DFT results

compound  case  theory  remark  result
TiI4 on clean monoclinic ZrO2(-111)  coverage 0.75 per nm², intact  r²SCAN+rVV10  at best metastable, as a reacted form is lower in r2SCAN+rVV10  Q$_{Bader}$(adsorbate), net -0.18 e; adsorption-induced vacuum level shift 0.46 eV
adsorbed NO on rutile TiO$_{2}$(110) after chlorination to 2.6 terminal plus 2.6 bridging Cl per nm²  associative (non-dissociative) adsorption at 0.87 nm⁻²  r²SCAN+rVV10  -  Q$_{Bader}$(adsorbate), net 0.01 e; adsorption-induced vacuum level shift -0.17 eV; absolute Hirshfeld spin moment of the adsorbate 0.87 μ_B
Ta(CH$_{3}$OH)(CH$_{3}$O)$_{3}$(NH)_ad on N-term. ε-TaN(10$\bar{1}$1)  -  rev-vdW-DF2  -  adsorbate net charge from Bader charge analysis -0.52 e; adsorbate-induced work function change, one adsorbate per 1.96 nm² -0.91 eV; largest harmonic frequency of the adsorbed species 3245 cm^-1
Zr(CH3CH(CH2)CH3)Cp2Cl adsorbed on Al-terminated D023-ZrAl3(110)  -  rev-vdW-DF2  -  adsorbate net charge from Bader charge analysis -0.17 e; adsorbate-induced work function change, one adsorbate per 2.45 nm² -0.79 eV; largest harmonic frequency of the adsorbed species 3161 cm^-1
COOH adsorbed on Mo(110) precovered with 2.3 acac per nm²  1.75 nm² cell, acac: acetylacetonate  rev-vdW-DF2  the layer has a lower arrangement that the search missed  adsorbate net charge from Bader charge analysis -0.86 e; change in work function due to adsorption -0.14 eV; largest harmonic frequency of the adsorbed species 3481 cm^-1
SiH$_{3}$SiH$_{2}$ adsorbate on Si-terminated NbSi$_{2}$(10$\bar{1}$2) bearing 9.1 Cl atoms nm⁻²  lateral cell area: 1.53 nm²  rev-vdW-DF2  the surface itself rearranges; the layer rearranges into a higher form than its reference, and a lower one may exist; an adsorbed state may be short-lived; the layer has a lower arrangement that the search missed; the search may have missed a lower arrangement of the layer; may include a further rebuilding of the surface  adsorbate net charge from Bader charge analysis -0.21 e; change in work function due to adsorption 0.04 eV; largest harmonic frequency of the adsorbed species 2180 cm^-1
RuCp2 adsorbed on bare amorphous Al2O3  coverage 0.90 per nm², intact  r²SCAN+rVV10  one small patch, and a learned potential made the glass; a bond of the surface opens  Q$_{Bader}$(adsorbate), net 0.10 e; adsorption-induced vacuum level shift -2.30 eV
TiF adsorbed on Al-terminated Al3Ti(110) precovered with 10.7 C per nm²  1.4 nm² cell  rev-vdW-DF2  the surface itself rearranges; the layer has a lower arrangement that the search missed; may include a further rebuilding of the surface  adsorbate net charge from Bader charge analysis 0.41 e; change in work function due to adsorption 0.01 eV; largest harmonic frequency of the adsorbed species 470 cm^-1